Computed values

With r²SCAN+rVV10, we obtain for HfCl4 adsorbed on the clean, buckled-dimer Ge(100)-p(2×2) surface (coverage 0.78 per nm², intact) a shortest bond from adsorbate Hf to surface Ge of 2.72 Å, a shortest bond from adsorbate Cl to surface Ge of 2.52 Å and a largest Hf-Cl bond length change, adsorbed minus free molecule of 0.175 Å.